{"formula": "alpha-Ti", "sg": "P6_3/mmc", "case": "vacancy-assisted diffusion of substitutional magnesium on titanium sites, path: the lowest for long-range travel within one plane", "xc": "r²SCAN", "remark": "a rival form or path lies close; the same calculation in PBEsol missed its lab check", "minimum eigenvalue of ΔPij = Pij(saddle) − ⟨Pij(ground state)⟩, averaged over orientations, P being the elastic dipole tensor (positive for expansion) [eV]": -6.8, "middle eigenvalue of ΔP = P_saddle − ⟨P_ground state⟩, with ⟨ ⟩ the average over orientations (positive for lattice expansion) [eV]": 0.4, "highest principal value of the activation elastic dipole tensor (saddle point minus orientation-averaged ground state, positive for expansion) [eV]": 4.6}
{"formula": "InGaZnO4 (amorphous, low density, 5.24 g/cm³)", "case": "O atom (bonded to 2 In and 2 Zn at 1.96 to 2.22 Å), quenched sample no. 3, free of defects", "xc": "r²SCAN", "remark": "such values missed their lab check; a learned potential made the glass", "¹⁷O quadrupole coupling constant (C_Q) [MHz]": 2.78, "asymmetry ηQ of the quadrupole coupling tensor": 0.86}
{"formula": "Pt2Mo-type VNi2", "case": "r2SCAN-optimized geometry with lattice parameters a < b < c", "xc": "LAK", "areal ballistic conductance for transport normal to the (001) plane [×10¹⁵ S/m²]": 0.570, "areal ballistic conductance for transport normal to the (100) plane [×10¹⁵ S/m²]": 1.50, "areal ballistic conductance for transport normal to the (010) plane [×10¹⁵ S/m²]": 1.11, "areal ballistic conductance for transport normal to the (110) plane [×10¹⁵ S/m²]": 1.35, "areal ballistic conductance for transport normal to the (101) plane [×10¹⁵ S/m²]": 1.43, "areal ballistic conductance for transport normal to the (011) plane [×10¹⁵ S/m²]": 1.02}
{"formula": "elementary step CH2NCH2* → CH2N* + CH2* on TiN(100) with mixed N/Ti termination", "xc": "harmonic transition-state theory on r²SCAN+rVV10//rev-vdW-DF2", "remark": "the same calculation in rev-vdW-DF2 missed its lab check on barriers", "log10 of the forward rate constant in s⁻¹ at 200 °C": -5.0, "log10 of the forward rate constant in s⁻¹ at 300 °C": -1.6, "log10 of the forward rate constant in s⁻¹ at 400 °C": 0.8, "300 °C reverse rate constant per site at unit coverages, log10(k/s⁻¹)": 5.8}
{"formula": "O interstitial in amorphous In-Ga-Zn-O (In:Ga:Zn = 2:1:3)", "case": "at a site where it rests at charge 0 as a peroxide ion, with O bonded to In at 2.16 Å, In at 2.25 Å, In at 2.29 Å, and O bonded to Zn at 2.07 Å, Zn at 2.10 Å", "xc": "HSE06", "remark": "a learned potential made the glass; not checked against measurements, and a related check on crystals missed; a single hole may be bound too weakly; one site in one model; includes a lasting rearrangement of the glass; a lower form of another sort isn't counted", "(−/2−) double acceptor level below the conduction band [eV]": 1.24, "(−/2−) double acceptor level above the valence band [eV]": 0.98}
{"formula": "cubic Cu", "sg": "Fm-3m", "case": "freestanding 0.72-nm-thick (100)-oriented thin film, slab of 4 atomic layers, ordered F adlayer (7.8 atoms/nm²) on the top surface, 300 K, transport along [001]", "xc": "RPBE on rescaled r²SCAN geometries", "remark": "not checked against measurements", "G_ball/W [G₀/nm]": 5.46, "specific ballistic conductance Gb/A [×10¹⁵ S/m²]": 0.576, "(G_bal/A)/(G_bal/A)_bulk": 0.548, "conductivity relative to bulk at the same constant relaxation time": 0.362, "ballistic conductance normalized to the clean-film value in the same crystallographic direction": 0.554}
{"formula": "Si", "case": "fluorine-nitrogen pair (F_{i}–N_{Si}), charge 0, C1 but nearly Cs symmetry, atom: the defect's N, with 3 Si as neighbours", "xc": "r²SCAN", "largest principal self-force constant with all other atoms frozen [eV/Å²]": 20.0, "middle eigenvalue of the on-site force-constant matrix with all other atoms held fixed [eV/Å²]": 19.0, "self-force constant along the softest principal axis with the rest of the lattice frozen [eV/Å²]": 9.60}
{"formula": "gaseous Ta(NtBu)F2", "case": "name: (tert-butylimido)difluorotantalum", "xc": "binary-encounter-Bethe (BEB) theory on Hartree-Fock orbitals with an ωB97M-V threshold", "remark": "not checked against measurements; Hartree-Fock's electronic state may differ from DFT's", "peak electron-impact total ionization cross section (TICS) [Å²]": 17.9, "electron ionization (EI) cross-section peak energy [eV]": 83}
{"formula": "bixbyite In2O3", "case": "aluminum atom occupying an indium lattice site, charge +1, spin 1/2, on the In site with 6 O at a mean 2.19 Å, about C2 symmetry, nucleus: In with 6 O at 2.16 to 2.33 Å, 2.33 Å from the atom with the most spin, mean of 2 alike", "xc": "r²SCAN on HSE06 geometries", "quadrupolar coupling constant CQ of ¹¹⁵In [MHz]": 169, "N↑ − N↓ in the atom's Voronoi cell [electrons]": -0.004}
{"formula": "cubic CoSi2", "sg": "Fm-3m", "case": "random distribution of silicon vacancies, 9% of Si sites, equivalent to 5.8 per 100 total lattice sites", "xc": "PBEsol", "minimum Co–Co nearest-neighbor distance [angstrom]": 2.33, "shortest Co–Si distance [angstrom]": 2.17, "minimum Si–Si nearest-neighbor distance [angstrom]": 2.45}
{"formula": "amorphous In-Zn-O with In:Zn = 1:3", "case": "O atom (bonded to 1 In and 3 Zn; 3.51 Å from the defect) (the higher in shift of 2 such) at an O vacancy (charge +2; the missing O was bonded to 2 In and 2 Zn; nearest metals Zn at 1.8 Å, Zn at 2.4 Å, In at 2.6 Å, Zn at 2.6 Å and In at 2.7 Å)", "xc": "r²SCAN", "remark": "not checked against measurements; a learned potential made the glass; without the cell's charged background, about 0.2 eV higher per unit of positive charge; with the core hole its sign may differ", "initial-state contribution to the O 1s binding energy shift from the average over O atoms in the defect-free film [eV]": -0.17, "initial-state contribution to the O 1s binding energy shift, referenced to the same atom with no defect present [eV]": -0.03}
{"formula": "AlCl3 on Cl-terminated Si0.5Ge0.5(100)-(2×1), with one Cl per dimer atom", "case": "molecular adsorbate, areal density 0.82 nm⁻²", "xc": "r²SCAN+rVV10", "remark": "not checked against measurements; one random arrangement of the alloy; counts from the monomer, though the vapour can be largely dimers", "Ead (negative values indicate attraction to the surface) [eV]": -0.62}
{"formula": "gas-phase reaction PtI2 → PtI + I", "xc": "PBE0-D3(BJ)", "remark": "spin-orbit coupling is treated only roughly", "Pt-I bond length to the leaving ligand in the reactant [angstrom]": 2.443, "total Wiberg-Mayer bond index to the leaving ligand": 1.00, "relaxed bond stiffness (inverse compliance) of the bond being cleaved [N/m]": 231, "net Bader charge on the leaving group in the reactant [e]": -0.05, "electronic bond dissociation energy without fragment relaxation [kJ mol⁻¹]": 283}
{"formula": "zinc-blende ZnS", "sg": "F-43m", "case": "interstitial H, in the lowest form on its migration path", "xc": "r²SCAN", "remark": "not checked against measurements", "lowest principal value of the defect elastic dipole, q = +1, Fermi energy at the valence-band maximum (expansion positive) [eV]": 5.9, "intermediate principal value of the elastic dipole tensor (positive = expansive) for charge state +1, Fermi level at the VBM [eV]": 5.9, "P_max(q = +1, EF = E_VBM), largest eigenvalue of the elastic dipole tensor (positive = expansion) [eV]": 8.6}
{"formula": "gaseous Nb(NMe2)4", "case": "name: tetrakis(dimethylamido)niobium", "xc": "binary-encounter-Bethe (BEB) theory on Hartree-Fock orbitals with an ωB97M-V threshold", "remark": "not checked against measurements; Hartree-Fock's electronic state may differ from DFT's", "electron-impact ionization rate constant (Maxwellian EEDF, Te = 2 eV) [m³/s]": 3.4e-15, "electron-impact ionization rate constant (Maxwellian EEDF, Te = 3 eV) [m³/s]": 1.5e-14, "electron-impact ionization rate constant (Maxwellian EEDF, Te = 5 eV) [m³/s]": 6.5e-14, "electron-impact ionization rate constant (Maxwellian EEDF, Te = 10 eV) [m³/s]": 2.8e-13}
{"formula": "lone Cu ad-atom on Mo(100)", "xc": "transition-state theory on r²SCAN+rVV10 with PBEsol's prefactor", "remark": "this method missed its lab check on barriers; probably depends on the cell's size; the slab's magnetism may be an artefact; the prefactor is assumed, and may be tenfold off", "rate per path of the adatom exchange mechanism with a surface-layer atom at 25 °C [s⁻¹]": 2.4e-09, "rate per path of the adatom exchange mechanism with a surface-layer atom at 100 °C [s⁻¹]": 4.4e-05, "rate per path of the adatom exchange mechanism with a surface-layer atom at 250 °C [s⁻¹]": 3.3, "rate per path of the adatom exchange mechanism with a surface-layer atom at 400 °C [s⁻¹]": 1600}
{"formula": "Be–O bond in gas-phase BeO", "xc": "r²SCAN-D4//ωB97X-D3(BJ)", "remark": "not checked against measurements", "dissociation energy at 0 K [eV]": 4.72}
{"formula": "α-quartz SiO2", "sg": "P3_221", "case": "vacancy on the silicon sublattice, charge -1, spin 1/2, about C1 symmetry, nucleus: O with 1 O at 1.44 Å and 1 Si at 1.64 Å, 2.62 Å from the atom with the most spin", "xc": "PBEsol on HSE06 geometries", "remark": "this charge is never the stable one", "¹⁷O isotropic hyperfine coupling constant [MHz]": -25.5, "axial component of the ¹⁷O hyperfine tensor, (A∥ − A_iso)/2 [MHz]": -22.9, "CQ(¹⁷O) [MHz]": -14.7, "N↑ − N↓ in the atom's Voronoi cell [electrons]": 0.132}
{"formula": "gas-phase reaction Te(NHMe)2 → Te(NHMe) + NHMe", "xc": "ωB97M-V//PBE0-D3(BJ)", "remark": "not checked against measurements", "reaction enthalpy for bond cleavage at 298 K [kJ mol⁻¹]": 200.1, "ΔrG (298 K, 1 bar) [kJ mol⁻¹]": 146, "ΔrG (500 K, 1 bar) [kJ mol⁻¹]": 109, "ΔrG (700 K, 1 bar) [kJ mol⁻¹]": 72}
{"formula": "vacuum-separated HfO2 (110) slab containing 6 cation planes and constructed from the tetragonal structure (space group P42/nmc)", "case": "reference cell for hkl: 3.6 × 3.6 × 5.2 Å, adsorbate loading per face: 2 HF per 26 Å²", "xc": "HSE06 on r²SCAN+rVV10 geometries", "remark": "this method missed its lab check; it may have no barrier to the lower form; sensitive to the arrangement of H; only metastable; the k-mesh can miss a band edge", "E_vac − E_VBM(bulk) averaged over both surfaces [eV]": 8.23}
{"formula": "amorphous In-Ga-O with In:Ga = 2:1", "case": "O atom (neighbours Ga at 2.01 Å (which has 4 O), In at 2.08 Å (5 O), In at 2.22 Å (6 O), In at 2.31 Å (6 O); 3.12 Å from the defect) at an O vacancy (charge +1; the missing O was bonded to 2 In and 1 Ga; nearest metals Ga at 1.9 Å, In at 2.0 Å, In at 2.7 Å, In at 3.3 Å and In at 3.5 Å)", "xc": "r²SCAN", "remark": "not checked against measurements; a learned potential made the glass; it may ionize in a larger cell; this form is never the stable one in HSE06", "one-third of the trace of the ¹⁷O hyperfine tensor [MHz]": -43.3, "¹⁷O hyperfine tensor eigenvalue closest to zero [MHz]": -34.1, "principal ¹⁷O HFCC (middle in magnitude) [MHz]": -34.4, "principal value of A(¹⁷O) with the largest magnitude [MHz]": -61.6}
{"formula": "clean (010)-oriented NiSi surface (Pnma convention, b shorter than a and c)", "case": "surface Ni atom (bonded to 5 Si, and to Si of the adsorbate; 1.4 Å below the adsorbate-free surface's top heavy atom) beside reacted SiH2 (split into SiH (on Ni and Si) and H (on Ni)), surface concentration Γ = 0.89 nm⁻²", "xc": "r²SCAN ΔSCF on r²SCAN+rVV10 geometries", "remark": "its lab check passed, but had no case like this; the thin slab distorts; the surface is metastable, as it has a lower form; its calibration, in a metal, may not carry over; other products may be lower", "Ni 2p3/2 core-electron binding energy (CEBE) from EF on a scale anchored to one measured line [eV]": 853.46}
{"formula": "polar orthorhombic (Pca21) ZrO2 with Ge on 6.25% of the cation sites and uncompensated vacancies on 3.12% of the O sites", "case": "stress-free, one quasi-random Zr30Ge2O62 cell, uniform polarization reversal with oxygen crossing the cation planes, through Pbcm", "xc": "r²SCAN", "remark": "not checked against measurements", "barrier height for polarization switching [meV per formula unit]": 133.9, "energy offset of the reversed-polarization state from the starting state, without dopant migration [meV per formula unit]": -1.3, "Ps along c (ΔP/2) [μC cm⁻²]": 73.5}
{"formula": "O-vacancy defect in a-In-Ga-Zn-O of metal composition In:Ga:Zn = 3:1:2 (atomic)", "case": "model 6 (168 atoms/cell)", "xc": "HSE06 + transition-state theory with r²SCAN prefactors", "remark": "a learned potential made the glass; not checked against measurements; corrected for the glass's own relaxation; a lower path may be missing", "defect diffusivity at 100 °C in charge state +2, as log10(D in cm²/s)": -20.5, "defect diffusivity at 200 °C in charge state +2, as log10(D in cm²/s)": -16.4, "defect diffusivity at 300 °C in charge state +2, as log10(D in cm²/s)": -13.7, "defect diffusivity at 400 °C in charge state +2, as log10(D in cm²/s)": -11.8}
{"formula": "Hf0.5Zr0.5O2 in the antipolar Pbca structure, dual-substituted on the cation sublattice with 3.12% Y and 3.12% Ta", "case": "stress-free, Hf15Zr15YTaO64 SQS supercell, one configuration", "xc": "r²SCAN+rVV10", "remark": "not checked against measurements", "shortest edge length of the pseudo-cubic unit cell [angstrom]": 5.017, "intermediate pseudocubic lattice constant [angstrom]": 5.071, "max(apc, bpc, cpc) [angstrom]": 5.241}
{"formula": "Be/Ti co-substituted wurtzite GaN with cation-site fractions of 12.5% Be and 12.5% Ti", "case": "fully relaxed, single Ga36Be6Ti6N48 SQS, single domain", "xc": "HSE06", "remark": "not checked against measurements", "stiffness matrix element C11 [GPa]": 342, "stiffness matrix element C12 [GPa]": 134, "stiffness matrix element C13 [GPa]": 109, "stiffness matrix element C33 [GPa]": 331, "stiffness matrix element C44 [GPa]": 94}
{"formula": "the reaction Si2H6* + Cl* → SiH3SiH2* + HCl* on Si-terminated tetragonal MoSi2(112)", "xc": "optB88-vdW//rev-vdW-DF2", "remark": "not checked against measurements", "energy change of the surface reaction, each species adsorbed on its own [eV]": 0.66}
{"formula": "gaseous Mo(EtCp)2H2", "case": "name: bis(ethylcyclopentadienyl)dihydridomolybdenum", "xc": "ωB97M-V//ωB97X-D3(BJ)", "Mo 4d component of the MO emptied upon vertical ionization [%]": 80, "C 2p component of the MO emptied upon vertical ionization [%]": 18, "r_rms (ionized orbital, vertical ionization) [angstrom]": 1.6}
{"formula": "Al(CH3CH(CH2)CH3)2(acac) adsorbed on Al-terminated θ-CuAl2(001)", "case": "acac: acetylacetonate", "xc": "rev-vdW-DF2", "d_min(O–Al), adsorbate O to surface Al [angstrom]": 1.89, "d_min(C–Al), adsorbate C to surface Al [angstrom]": 2.15, "max. Al-C bond length (adsorbate) [angstrom]": 2.00, "longest carbon-carbon bond length in the adsorbate [angstrom]": 1.55, "max. Al-O bond length (adsorbate) [angstrom]": 1.92, "max. C-O bond length (adsorbate) [angstrom]": 1.50}
{"formula": "gaseous GaCl(OH)", "case": "name: chloro(hydroxo)gallium", "xc": "ωB97M-V//ωB97X-D3(BJ)", "Ga 4s contribution to the orbital occupied by the extra electron at the optimized anion geometry [%]": 46, "Cl 3p contribution to the orbital occupied by the extra electron at the optimized anion geometry [%]": 18, "Ga 4p contribution to the orbital occupied by the extra electron at the optimized anion geometry [%]": 17, "O 2p contribution to the orbital occupied by the extra electron at the optimized anion geometry [%]": 12, "share of the attached electron's orbital in the relaxed anion not accounted for by the isolated atoms' occupied shells [%]": 5, "r.m.s. radius of the attached electron's orbital in the geometry-optimised anion [angstrom]": 2.0}
{"formula": "clean ruthenium (0001) surface", "case": "(diisopropylamino)silane adsorbed on a full inhibitor layer of aniline (bound by aniline → C6H6N* + ½ H2; 1.9 per nm²), in-plane cell area 1.57 nm², pressure of the gas 10 Pa", "xc": "transition-state theory on optB88-vdW//r²SCAN+rVV10", "remark": "not checked against measurements; with estimated vibrations", "log₁₀ of the equilibrium fractional surface coverage of the undissociated molecule at 250 °C, reactions excluded": 0.0}
{"formula": "orthorhombic Ba2Cd3Bi4", "sg": "Cmce", "case": "crystal structure from r2SCAN, cell edges a, c, b in order of increasing length", "xc": "LAK", "remark": "without dispersion, so weakly bound layers or chains may lie too far apart", "areal ballistic conductance for transport normal to the (111) plane [×10¹⁵ S/m²]": 0.245}